When the (110) intermetallic NbNiAl2 surface [P4/mmm] (film thickness 8.0 Å) is calculated with r2SCAN, the γ_surf is 1.93 J/m^2.
When the (010) surface of La2Cu2O5 [Pbam] (5.2 Å film) is calculated with TM (remark: doubtful: it includes the strain energy of another functional's geometry), the γ_surf is 0.87 J/m^2.
We ran MACE-MPA-0 (machine-learned potential) on the (100) Ba4PBiO surface [I4mm] (film thickness 5.1 Å) and found that its γ_surf is 0.28 J/m^2.
When the (001) intermetallic Rh4Pd surface [Immm] (film thickness 6.7 Å) is calculated with HSE06 (remark: doubtful: it includes the strain energy of another functional's geometry), the γ_surf is 2.52 J/m^2.